1. Ir2Al3 (P-4c2): r2SCAN transport spin polarization (negative if minority spins dominate) 0.00 %, ωp,min over all directions 2.68 eV, maximum plasma frequency over all directions 4.83 eV, resistivity–mean free path product 23.3 10⁻¹⁶ Ω m², resistivity–mean free path product along the most favorable axis 13.6 10⁻¹⁶ Ω m², ρλ along the worst axis 36.3 10⁻¹⁶ Ω m²
2. Zr6MoCl12 (R-3): r2SCAN theoretical bandgap energy 0.88 eV